Crystal	Space group	System	Functional	Result
RhSbS	Pmn2$_1$, #31	at the lattice parameters of RhAsS	r²SCAN	Debye temperature from elastic constants 408.1 K
Cd2Be4Se3Te3	P3m1	-	SG4	effective mass of electrons 0.16 mₑ
BaPdAs	P$\bar{6}$m2, #187	-	SOGGA	E$_{form}$ -0.92 eV atom⁻¹
LaFe$_2$CoC	P4/mmm, #123	-	r²SCAN	density of states N(E) averaged over approximately E$_F$ ± 0.2 eV 0.677 states/eV per atom; electron spin polarization in an energy window around E$_F$ -83.10 %; Voigt–Reuss–Hill shear modulus 17.18 GPa; modulus of elasticity (Hill average) 49.34 GPa; elastic stiffness coefficient c$_{11}$ 210.4 GPa; elastic stiffness coefficient c$_{12}$ 89.50 GPa